DFT results

At the r²SCAN level, the (001) surface of orthorhombic Au6CuAl2 [Fmmm, #69] (12.4 Å slab) shows a surface energy of 1.07 J/m2.